Simulation summary

* CuSc2ZrO [P4/mmm]: hybrid DFT (HSE06) lowest optical phonon at the zone centre (negative if imaginary) 106.3 cm⁻¹
* ZnSiN2 [I-42d], +2% biaxial strain in the (110) plane, other dimensions held: DFT (PBEsol) lowest optical phonon at the zone centre (negative if imaginary) 170.8 cm⁻¹, mean electronic relative permittivity 5.362, long-wavelength refractive index (mean over directions) 2.316 [lab value: ZnSiN2 (Pna21): refractive index 2.179 (film, at 676.4 nm, in the basal plane, TE min guided mode, assumed to be n_x)]
* HfSeTe [P3m1, #156], under biaxial strain of +2% in the (0001) plane: rVV10 lowest optical phonon at the zone centre (negative if imaginary) 75.56 cm⁻¹
* In2Se [P-3m1], -1.5% biaxial strain in the (11-20) plane, other dimensions held: DFT (LDA) lowest optical phonon at the zone centre (negative if imaginary) 97.02 cm⁻¹
* L12 Ni₃Al, +3.6% equibiaxial strain in (110), other strain components zero: EAM (force field) lowest optical phonon at the zone centre (negative if imaginary) 188.1 cm⁻¹
* InPbSb₂ [R3̄m, #166]: DFT (r2SCAN) lowest optical phonon at the zone centre (negative if imaginary) 65.41 cm⁻¹
* Nb₂CuCS₂ [P3m1, #156], pressurized to 7.5 GPa: DFT (r2SCAN) lowest optical phonon at the zone centre (negative if imaginary) 99.87 cm⁻¹
* Ga₄AlN₄Sb [R3m, #160]: DFT (r2SCAN) lowest optical phonon at the zone centre (negative if imaginary) 33.10 cm⁻¹